* a 2-atom Rh cluster on α-cristobalite SiO2(101) with 4.9 single silanols per nm², lowest form found, unreacted with the surface: rev-vdW-DF2 (remark: the same calculation in r2SCAN+rVV10 missed its lab check; rests on an intact structure that is metastable against reacting with the surface) energy per atom relative to the bulk metal 3.87 eV, binding energy per atom against free atoms (positive if bound) 2.24 eV
* Ta_5 on bare Si(100)-p(2×2) with tilted (buckled) dimers, most stable configuration found, no reaction with the surface: PBEsol (remark: the same calculation in r2SCAN+rVV10 missed its lab check; an atom lies within the surface; a larger cell may hold a lower, longer shape; rests on an intact structure that is metastable against reacting with the surface) energy per atom relative to the bulk metal 1.07 eV, binding energy per atom against free atoms (positive if bound) 7.87 eV, energy to split into adsorbed clusters of 3 and 2 atoms 2.35 eV
* 5-atom rhodium nucleus on clean TiN(111) (Ti-terminated), most stable configuration found, no reaction with the surface: RPBE (remark: the same calculation in r2SCAN+rVV10 missed its lab check; a larger cell may hold a lower, longer shape; the slab's magnetism may be an artefact) energy per atom relative to the bulk metal -0.85 eV, binding energy per atom against free atoms (positive if bound) 5.84 eV, energy to split into adsorbed clusters of 3 and 2 atoms 0.18 eV
* a 5-atom Ni cluster on a free monolayer of MoS2, with one top S in 16 missing, lowest form found, unreacted with the surface: rev-vdW-DF2 (remark: the same calculation in r2SCAN+rVV10 missed its lab check; rests on an intact structure that is metastable against reacting with the surface) energy per atom relative to the bulk metal 1.08 eV